[TASK] Hf_In defect near the interface between amorphous HfO₂ and the amorphous In₂O₃ beneath it, 3.0 angstroms inside the In₂O₃ (amorphous) from interface 1 (remark: one site in one model; one charge is only metastable; the glass itself may hold the carrier; the same calculation in HSE06 missed its lab check): (+2/+1) charge transition level above the VBM of amorphous In₂O₃ = -0.50 eV